Simulation summary

LDA predicts that ordered AlP<sub>0.8</sub>As<sub>0.2</sub> [R-3m] has a volume of 16.2 Å³ per atom.

PBEsol predicts that SnGePb4 [P-3m1] has a volume of 36.7 Å³ per atom.

PBEsol predicts that Co2 Ni4 Pd1 [I4mm] has a volume of 11.1 Å³ per atom.

PBEsol gives MgSc2SnO6 [R3] a volume of 11.5 Å³ per atom.